| Formula | Space group | Case | Theory | Result |
|---|---|---|---|---|
| calcium holmium gallium oxide CaHoGaO4 | Pnma | - | r2SCAN meta-GGA | formation energy -3.12 eV/atom |
| MgBe2S3 | Cc | - | HSE06 hybrid DFT | volume 16.8 Å³/atom |
| SrP2O6 | P21/c | - | HSE06 hybrid DFT | net magnetic moment 0.00 μB/atom |
| hexagonal GaInO3 | - | - | r2SCAN meta-GGA | net magnetic moment 0.00 μB/atom |
| Ta-Pd-Cu compound TaPd6Cu5 | Pmmm | (001) slab, sites: 2 | the study of adsorption in the RPA (on RPBE's orbitals and structures) | energy of CO on one atom less that at its best other site, in the RPA -0.04 eV |
| LaLuO3 | Pnma | (100) surface | r2SCAN meta-GGA | semilocal electron affinity 0.91 eV; semilocal ionisation energy 5.60 eV |
| AgZn2BO4 | I-42m | - | r²SCAN+rVV10 | density 6.33 g/cm³; energy above competing phases 36 meV/atom; cohesive energy 4.70 eV/atom |
| MgO6Sr2Te | C2/m | - | the study of doping limits (r²SCAN, against HSE06's band edges) | n-type doping limit below the conduction-band bottom 0.64 eV |